Compound & Space group & Method & Result \\
\hline
La3Ir2Cu3 & Cmcm & r2SCAN meta-GGA & volume per atom 22.4 Å³/atom \\
MgCdZn2O4 & I-42m & r2SCAN meta-GGA & effective hole mass parallel to the ab plane 2.1 mₑ; c-axis hole mass m_h,c 1.3 mₑ \\
Zr3GeN & Cmcm & r2SCAN meta-GGA & average interband ε₂ between 800 and 2500 nm 30 \\
Fe4ZnGe & C2/m & r2SCAN meta-GGA & n(Ge 4p) per atom summed over filled states 3.5; Ge 4p-band center vs. E_F (occupied states) -4.66 eV \\